DFT results

compound & system & method & remark & ΔBE(Hf 4f) vs. defect-free bulk [eV] \\
\hline
monoclinic HfO2 & pair made of N at an interstitial site and N at an interstitial site, charge +2, on the O site with 3 Hf at 2.04 to 2.14 Å, atom: Hf with 7 O at 2.00 to 2.24 Å and 2 N at 2.74 to 2.82 Å, 2.7 Å from the defect & PBEsol ΔSCF on r2SCAN geometries & such values missed their lab check, which had only other elements; the frozen core may make Hf's shifts 10 to 20% too large & 0.61 \\